With GGA-PBE, we obtain for Ca3BiNbO7 [I4mm] a formation energy of -2.3 eV/atom.

Calculations on gamma′-TiNi3 with GGA-PBEsol yield a formation energy of -0.5 eV/atom. As measured, TiNi3 (P63/mmc) has a formation enthalpy of -140.3 kJ/mol.

With HSE06@PBE, we obtain for ordered GeS0.125Se0.875 [Pm, No. 6] a computed band gap of 1.2 eV.

With rev-vdW-DF2, we obtain for Cd4Se3S [P-43m] a lowest optical phonon at the zone centre (negative if imaginary) of 24.91 cm⁻¹.